Calculated properties

TiMnPd6 (P4/mmm) / PET-OMat-S (machine-learned potential) / enthalpy of formation -0.47 eV atom⁻¹
MgZnSe2 (P-6m2), +3% uniaxial strain along [0001], other dimensions held / PBEsol / strain energy Es 4.182 meV atom⁻¹ / stress along the uniaxial loading direction (positive for tension) 1.920 GPa
TiRhCu4 (No. 216) / r²SCAN-L / theoretical energy band gap 0.00 eV
Cr8InGa (No. 83), +1.5% shear, axes [110] and [001] / PBEsol / average nearest-neighbor distance 2.432 Å / shortest In–X distance (X in the first shell) 2.662 Å / longest In–neighbour distance in the first coordination sphere 2.931 Å
thortveitite (Sc2Si2O7) (C2/m) / PBEsol / theoretical minimum direct band gap 4.558 eV
Ti6PdSn (No. 143) / HSEsol / theoretical energy band gap 0.00 eV
Y3MnAl3SiGe (P-6), no spin / r2SCAN / theoretical energy band gap 0.00 eV
CoPd2PtSe6 (No. 148) / HSE06 / theoretical energy band gap 0.00 eV
WTa2VC3 (R3m) / OFR2 / theoretical energy band gap 0.00 eV
CaSc2FeO6 (No. 148) / PET-OMat-S (machine-learned potential) (remark: without LO-TO splitting) / highest phonon wavenumber at q = 0 (without LO–TO splitting) 570 1/cm
NiMn (P4/mmm) / PBEsol / density of states within about 0.4 eV of the Fermi energy 1.074 states/eV per atom / GH 107.8 GPa / Hill Young's modulus EH 270.2 GPa / maximum site-projected spin moment 2.708 μ_B / Poisson's ratio (Hill) 0.253 / polycrystalline longitudinal elastic wave velocity vl 6.155 km/s
CuZnHgBSe4 (No. 82) / HSE06 / enthalpy of formation -0.40 eV atom⁻¹